Simulation summary

Within LDA, the (100) facet of orthorhombic CdHg₂SeTe₂ (Imm2, No. 44) (6.8 Å thick film) is found to have a theoretical bandgap energy of 0.76 eV.

Substitutional Hf on the Ti site (Hf_Ti) in tetragonal MgTiCu₄In₂ (P4/mmm, No. 123) (site fraction 1/4) was studied in AM05, where its DOS within ~0.4 eV of E_F equals 0.341 states/eV per atom.